DFT results

[r2SCAN+U] AgCuFeF6 in C2/c: Ag 4d orbital occupancy per atom = 9.9, barycentre of the filled part of the Ag 4d band referenced to the valence band edge E_v = -0.67 eV, Cu 3d orbital occupancy per atom = 9.1, barycentre of the filled part of the Cu 3d band referenced to the valence band edge E_v = -4.18 eV, Fe 3d orbital occupancy per atom = 5.5, barycentre of the filled part of the Fe 3d band referenced to the valence band edge E_v = -6.97 eV
[r2SCAN] BaMn3Ge2 in P63/mmc: magnetic moment at the Ge site = -0.10 μ_B
[r2SCAN] NaYbAs2O7 in C2: E_hull = 4 meV per atom, crystal binding energy relative to isolated atoms = 4.66 eV per atom, ρ = 4.92 g/cc, heat of formation with spin-orbit effects included = -2.059 eV per atom
[r2SCAN with spin–orbit coupling] CaAl4Si2O10(OH)2 in Cc: valence-band spin splitting Δ_v = 0.00 meV, SOC-induced conduction-band spin splitting = 0.00 meV
[r2SCAN] Ba3CeRe2N8 in P-3m1: EFG V_zz (Ce) = -17.1 ×10²¹ V/m², η_Q(Ce) = 0.00, EFG V_zz (Re) = -5.35 ×10²¹ V/m², η_Q(Re) = 0.00, magnitude of the Re quadrupole coupling constant = 251 MHz, highest Re NQR frequency = 75.3 MHz
[r2SCAN+rVV10] ZnSb2F8 in C2/m: mean atoms-in-molecules (AIM) charge on Zn = 1.55 e, mean atoms-in-molecules (AIM) charge on Sb = 2.27 e, mean atoms-in-molecules (AIM) charge on F = -0.76 e
[r2SCAN+U+rVV10] CuFeBr2Cl2 in C2: theoretical E_g = 1.0 eV
[r2SCAN+U] NiCoFeO4 in Imma: effective valence band density of states (300 K) = 1.4e+20 per cm³, separation of the two highest valence bands in the VBM spin channel = 0.11 eV, energy offset to the valence-band maximum of the other spin channel = 0.66 eV
[r2SCAN+rVV10] SrCoSb2 in P21/m, Sb-121 Mossbauer data: site-averaged isomer shift δ_IS (rel. to InSb) = 0.01 mm/s
[r2SCAN+rVV10] Cu2GeTe2 in C2/c: lightness in the CIE L*a*b* color space = 77, CIELAB red-green coordinate a* = 1, CIE 1976 b* coordinate = 3, chroma (C*_ab) = 4
[r2SCAN+rVV10] SeAtCl in P1: ΔH_f = -0.2 eV per atom
[r2SCAN] FeCo2CuN in P4/mmm: unscreened intraband plasma energy = 3.73 eV, smallest eigenvalue of the unscreened plasma frequency tensor = 3.34 eV, position of the lowest plasmon resonance = 12.66 eV, solar absorptance at zero transmittance = 48 %, fraction of daylight transmitted by a 10-nm-thick film = 24 %, width of the photon-energy range with hyperbolic dispersion = 0.00 eV
[r2SCAN] Mg8RuGa2 in C2/m: Re(ε) at 633 nm = -5.4, imaginary part of the dielectric constant at a wavelength of 633 nm = 27
[r2SCAN] BaSrZr2O6 in P4/mmm: splitting of the top two valence bands = 0.00 eV
[r2SCAN+rVV10] AsTe5 in Cmmm: ΔH_f = 0.1 eV per atom
[r2SCAN] Y12MgFe6 in Im-3: mean atoms-in-molecules (AIM) charge on Y = 1.09 e, mean atoms-in-molecules (AIM) charge on Mg = -1.62 e, mean atoms-in-molecules (AIM) charge on Fe = -1.79 e
[r2SCAN+U] Fe8O9 in P-1: electron effective mass for density of states calculations = 23 m₀, effective density of states in the conduction band at 300 K = 2.8e+21 per cm³, CB1–CB2 separation within the CBM spin channel = 0.00 eV, m_h* = 24 m₀, hole DOS mass m_dh = 12 m₀, effective valence band density of states (300 K) = 1e+21 per cm³
[r2SCAN] Na3Ba2NpO6 in C2/m: E_hull = 47 meV per atom, crystal binding energy relative to isolated atoms = 4.97 eV per atom, ρ = 5.49 g/cc, heat of formation with spin-orbit effects included = -2.593 eV per atom
[r2SCAN+rVV10 shifted to the HSE06 gap] CsRb2Ca2Cl7 in I4/mmm: direct absorption onset at α = 1 μm⁻¹ = 6.62 eV, theoretical absorption onset relative to the band gap = 0.18 eV, direct absorption onset at α = 10 μm⁻¹ = 7.24 eV, direct absorption coefficient at 589 nm = 0.00 per μm, ideal solar cell efficiency for a 0.5 μm thick absorber with direct absorption only = 0.0 %
[r2SCAN] Co2IrGa3 in P4/mmm: reflectivity at 450 nm = 43 %, reflectivity at 550 nm = 47 %, reflectivity at 633 nm = 50 %, reflectivity at 650 nm = 50 %
[r2SCAN+rVV10] KBrCl in C2/m: single-crystal elastic constant C44 = 14.6 GPa, single-crystal elastic constant C55 = 3.6 GPa, single-crystal elastic constant C66 = 2.2 GPa, single-crystal elastic constant C15 = -4.0 GPa, single-crystal elastic constant C25 = 2.0 GPa, single-crystal elastic constant C35 = 2.1 GPa
[r2SCAN] Ca2Au2AsP in P-6m2 (remark: metallic, and in good metals electrons carry most of the heat): Pugh's ratio B/G = 2.09, longitudinal wave speed c_L = 4.01 km/s, speed of sound (transverse waves) = 2.17 km/s, v_m = 2.42 km/s, Debye temp. = 259 K, minimum lattice thermal conductivity κ_min = 0.60 W/(m·K)
[r2SCAN] IrAgIn4 in I4/mcm: compression modulus = 87 GPa
[r2SCAN] Ag3In(AsO4)2 in C2/m: Ag 4d orbital occupancy per atom = 9.9, barycentre of the filled part of the Ag 4d band referenced to the valence band edge E_v = -1.68 eV, In 5s orbital occupancy per atom = 0.5, barycentre of the filled part of the In 5s band referenced to the valence band edge E_v = -6.82 eV, In 5p orbital occupancy per atom = 0.7, barycentre of the filled part of the In 5p band referenced to the valence band edge E_v = -5.23 eV
[r2SCAN+rVV10] UO2(C2O4)·3H2O in P21/c: electron effective mass for density of states calculations = 39 m₀, effective density of states in the conduction band at 300 K = 6.1e+21 per cm³, energy separation to the next conduction band = 0.00 eV, m_h* = 3.6 m₀, hole DOS mass m_dh = 5.0 m₀, effective valence band density of states (300 K) = 2.8e+20 per cm³
[r2SCAN+rVV10] BaAg2SiTe2S2 in C2: electron mass 23° off the [101] direction = 0.42 m₀, conduction-band effective mass along b = 0.71 m₀, electron mass 5° off the [10−1] direction = 0.77 m₀
[r2SCAN] Y2MnRu3 in R-3m: unscreened plasma frequency = 3.73 eV, r.m.s. Fermi speed = 3.50 ×10⁵ m/s, interconnect figure of merit ρλ = 14.6 ×10⁻¹⁶ Ω m², ω_p,min = 2.17 eV, maximum plasma frequency = 4.30 eV, ρλ along the most favorable axis = 11.3 ×10⁻¹⁶ Ω m²
[r2SCAN] UPtGa in P-62m: mean atoms-in-molecules (AIM) charge on U = 1.54 e, mean atoms-in-molecules (AIM) charge on Pt = -1.65 e, mean atoms-in-molecules (AIM) charge on Ga = 0.11 e
[r2SCAN] CaAc2B10O19 in C2: EFG V_zz (Ca) = -2.65 ×10²¹ V/m², η_Q(Ca) = 0.66, magnitude of the Ca quadrupole coupling constant = 2.61 MHz, highest Ca NQR frequency = 0.534 MHz, EFG V_zz (Ac) = -20.4 ×10²¹ V/m², η_Q(Ac) = 0.49
[r2SCAN] LaRhTl in P-62m: mean interband ε″ (800–2500 nm) = 38
[r2SCAN+rVV10] monoclinic SF6: S 3p orbital occupancy per atom = 1.1, barycentre of the filled part of the S 3p band referenced to the valence band edge E_v = -6.67 eV, F 2p orbital occupancy per atom = 5.4, barycentre of the filled part of the F 2p band referenced to the valence band edge E_v = -2.34 eV
[r2SCAN+U] MoO(PO4) in Cc: electron effective mass for density of states calculations = 2.8 m₀, effective density of states in the conduction band at 300 K = 1.1e+20 per cm³, CB1–CB2 separation within the CBM spin channel = 0.12 eV, m_h* = 8.2 m₀, hole DOS mass m_dh = 11 m₀, effective valence band density of states (300 K) = 8.8e+20 per cm³